DFT results

[r²SCAN] AlN, Si_{Al}-Sc_{Al} associate, charge +1 (remark: such values missed their lab check): initial-state N 1s core-level binding energy shift relative to the pristine crystal for an atom 3.4 Å from the defect center = 0.76 eV, initial-state N 1s core-level binding energy shift relative to the pristine crystal for an atom 3.5 Å from the defect center = 0.14 eV
[r²SCAN] GaN, O_{N}-In_{Ga} associate, charge +1 (remark: such values missed their lab check): ΔEB(N 1s) relative to the perfect crystal (initial state, mean of 3 atoms 2.6 Å from the defect centre) = 0.35 eV, initial-state N 1s core-level binding energy shift relative to the pristine crystal for an atom 3.0 Å from the defect center = 0.60 eV, ΔEB(N 1s) relative to the perfect crystal (initial state, mean of 4 atoms 3.3 Å from the defect centre) = 0.53 eV, ΔEB(N 1s) relative to the perfect crystal (initial state, mean of 2 atoms 3.8 Å from the defect centre) = 0.47 eV, ΔEB(N 1s) relative to the perfect crystal (initial state, mean of 2 atoms 4.0 Å from the defect centre) = 0.43 eV